First-principles data

When Rb4TeSeS4 (No. 8) is calculated with r2SCAN meta-GGA (remark: without LO-TO splitting), the highest phonon wavenumber at q = 0 (without LO–TO splitting) is 367 cm^-1.